Calculations on the [RhCl(PF3)2]2/purge/Si2H6/purge sequence for thermal RhSi ALD on MnP-structured RhSi(011) with Si termination (cell axes b < a < c) (doses: 10 Pa for 2 s then 100 Pa for 10 s, with 5 s purges) with a mean-field microkinetic model on optB88-vdW//rev-vdW-DF2 (worse than guessing on published processes) (remark: this model missed its lab check; growth from the precursor alone may be false; some by-products' volatility is assumed; saturation is unsure, as dense layers rebuild the surface; self-limited growth, with solid SiP favoured; not yet steady) yield a net Rh deposition per ALD cycle at 300 °C of 2.4 atoms/nm² and a net Si deposition per ALD cycle at 300 °C of 3.2 atoms/nm².

With r²SCAN+rVV10, we obtain for a bilayer of α-In2Se3-type Al2Te3 (fourfold side down) with its upper layer shifted 5/12 of the cell's long diagonal from AbBcA AcCbA stacking (sites lettered from the bottom, anions in capitals, AbBcA BaAcB is at 1/3) (remark: not checked against measurements; rough, as the gap is nearly or fully closed) a ΔE vs. AbBcA BaAcB stacking of 9.39 meV per unit cell, a van der Waals gap (distance between facing atomic planes) of 3.631 angstrom and a dipole potential step (upper vacuum relative to lower vacuum) of -2528.5 mV.

Calculations on InAlP2 (P-4m2) with C on 1.56% of the P sites (3.4×10²⁰ cm⁻³) (ordered alloy, periodic array of neutral dopants, at the undoped r2SCAN lattice, no spin-orbit coupling) with LAK on r²SCAN geometries (remark: not checked against measurements) yield a hole–dopant scattering potential (rms matrix element × cell volume) for states 0.48 Å⁻¹ apart and 0.17 eV from the band edge of 55 eV Å³.

Calculations on vanadium replacing Si complexed with H in an interstitial position in 4H-SiC (4H polytype, charge -1, spin 1/2, on the hexagonal site of Si, about Cs symmetry, nucleus: C with 3 Si at 1.85 Å and 1 V at 2.07 Å, 2.07 Å from the atom with the most spin) with PBEsol on HSE06 geometries (remark: a mean over unlike nuclei or directions) yield a ¹³C isotropic hyperfine parameter a_iso of -11.3 MHz, a ¹³C anisotropic hyperfine parameter b (A∥ = a + 2b) of -1.48 MHz and a net spin within the atom's Voronoi cell of 0.013 electrons.

With r²SCAN, we obtain for the (10-10) surface of MoC in P-6m2 (WC-type structure, 17.7 Å thick slab, stepped surface, 5.64 × 5.82 Å cell, one of the two faces, Mo atom 0.68 Å below the topmost atom) a net Bader charge of 1.19 e and a minimum Mo-C distance of 2.087 angstrom.

Calculations on an N atom (in a molecule with no bond to the surface; bonded to H and 2 C; accepting an H bond from O) of intact adsorbed HNEt2 on α-cristobalite SiO2(101) with 4.9 single silanols per nm² (coverage 0.61 per nm²) with HSE06 ΔSCF on r²SCAN+rVV10 geometries (remark: its lab check passed, but had no case like this; at best metastable, as a reacted form is lower) yield a N 1s BE (vs. E_vac of the adsorbate-free surface, one-point calibration to experiment) of 405.24 eV.

With rev-vdW-DF2, we obtain for the band of the Hf-N stretch of N bonded to two C, Hf and Ru (mixed with the skeletal bend at N bonded to two C, Hf and Ru; one mode per cell) at the reacting site after the step Hf(NMe2)4 → Hf(NMe2)3* + NMe2* on Ru(0001) + 1/4 ML O (hcp hollows, 2×2) (1.0 nm² surface cell) (remark: the product may have lower forms) an average bond length for the stretching mode of 2.141 angstrom.

With HSE, we obtain for Sn replacing Ga, plus added H, near the interface of an amorphous Al2O3 layer on amorphous InGaZnO4 (2.5 Å deep in a-InGaZnO4, measured from interface 2) (remark: one site in one model; shallow levels aren't counted) a lowest-formation-energy charge state across the whole amorphous InGaZnO4 band gap of 2 e.

Calculations on F⁻-mediated splitting of Si(OSiH3)F2-OSiH3 (SiO2 model cluster) at its Si–O bond under aqueous conditions (associative pathway, 4 additional explicit waters, etchant concentration 1 mol/L) with LC-ωPBE-D3(BJ)/SMD//B3LYP-D4 (remark: this method missed its lab check) yield a ΔG‡(25 °C, largest rise from reactants or any earlier minimum) of 44.9 kJ mol⁻¹ and a common logarithm of the transition-state theory (TST) rate per bond per second in 1 molar etchant at 25 °C of 4.9.

With rev-vdW-DF2, we obtain for dissociation of Al(Me-amd)(CH3)* into Al(CH3)* and Me-amd* on Co(0001) (Me-amd: N,N'-dimethylacetamidinate) (remark: this method puts whole depositions too far uphill) a ΔrE for separately adsorbed species of 0.18 eV.

Calculations on an H atom (neighbours Zn at 1.68 Å (which has 3 O), In at 2.19 Å (4 O); nearest O at 2.73 and 2.93 Å) at an O vacancy holding two H (charge 0; as two H on metals; the missing O was bonded to 2 In and 2 Zn; nearest metals Zn at 1.9 Å, In at 2.2 Å, In at 2.5 Å, Zn at 2.7 Å and Zn at 3.6 Å) in indium zinc oxide (amorphous, 1 In per 5 Zn) with LAK on r²SCAN geometries (remark: such values missed their lab check, which had only other elements; a learned potential made the glass) yield a NQCC C_Q for ²H of 0.049 MHz and an EFG tensor asymmetry of 0.32.

Calculations on the reaction H2O* + O* → 2 OH* on Si-terminated NbSi2(10-12) precovered with 13.7 O per nm² (1.53 nm² cell) with rev-vdW-DF2 (remark: the layer has a lower arrangement that the search missed; the surface itself rearranges; the layer rearranges into a higher form than its reference, and a lower one may exist; may include a further rebuilding of the surface; the barrier may be too low, as DFT didn't follow the whole path) yield an O-H separation at the saddle point for the dissociating bond of 1.29 angstrom, a H-O bond length in the transition state (forming bond) of 1.15 angstrom, a transition-state imaginary-mode wavenumber with immobile slab atoms, sign dropped of 306 cm⁻¹, a transition-state net Bader charge of the adsorbate of -1.65 e and a zero-point energy correction to the forward activation energy of -0.10 eV.

With r²SCAN+rVV10//rev-vdW-DF2, we obtain for the reaction AlH2(dmap)* → AlH(dmap)* + H* on Ni(111) (dmap: 1-dimethylamino-2-propoxide) (remark: this method puts whole depositions too far uphill) a ΔrE for separately adsorbed species of 0.36 eV.

With DD-PBE0, we obtain for interstitial H in amorphous In-Ga-Sn-Zn oxide (In:Ga:Sn:Zn = 2:1:1:2) (remark: a learned potential made the glass; not checked against measurements) a standard deviation among sites of the lowest single-hop oxygen-to-oxygen proton hopping barrier, charge state +1 of 0.25 eV.

Calculations on an O atom (bonded to 4 In; 3.34 Å from the defect) at interstitial H (charge -1; as a hydroxyl; nearest metals In at 2.2 Å, In at 2.5 Å, Zn at 2.5 Å, In at 2.9 Å and Zn at 3.2 Å) in indium zinc oxide (amorphous, 2 In per 1 Zn) with r²SCAN (remark: such values missed their lab check; a learned potential made the glass; it may ionize in a larger cell; metals trap two of the electrons, and in HSE06 such forms are almost never as stable as charge +1) yield a NQCC C_Q for ¹⁷O of 1.56 MHz and an EFG tensor asymmetry of 0.29.

With rev-vdW-DF2, we obtain for the reaction CHCCCHCO* → CHCCCH* + CO* on Ir(100) a C–C distance at the transition state (breaking bond) of 1.69 angstrom, a transition-state imaginary-mode wavenumber with immobile slab atoms, sign dropped of 316 cm⁻¹, a transition-state net Bader charge of the adsorbate of -0.62 e and a zero-point energy correction to the forward activation energy of -0.06 eV.